- (010) Cd2HgS2Se surface (Cm), 4.1 Å film: r2SCAN meta-GGA surface energy 0.29 J/m²
- (100) SrCdSbF surface (P4/nmm), 4.4 Å film: PBE+D3(BJ) (remark: doubtful: it includes the strain energy of another functional's geometry) surface energy 0.69 J/m²
- (100) ordered PdGe0.5Si0.5 surface (Pmn2_1), 5.2 Å film: DFT-LDA (remark: doubtful: it includes the strain energy of another functional's geometry) surface energy 1.47 J/m²
- (100) ordered Ga0.5Al0.5As surface (Pmn2_1), 8.1 Å film: DFT (PBE) surface energy 0.55 J/m²
- (010) ordered GaP0.25As0.5Sb0.25 surface (Cm), 6.2 Å film: PET-OMat-S (machine-learned potential) surface energy 0.54 J/m²
- (110) L10 iron palladium surface, 5.7 Å film: CHGNet 0.3.0 (machine-learned potential) surface energy 1.00 J/m²
- (110) TaWMo2 surface (Fm-3m), 9.0 Å film: LDA (VWN) (remark: doubtful: it includes the strain energy of another functional's geometry) surface energy 3.31 J/m²
- (010) TiMo surface (Cmmm), 11.7 Å film: r2SCAN meta-GGA surface energy 2.34 J/m²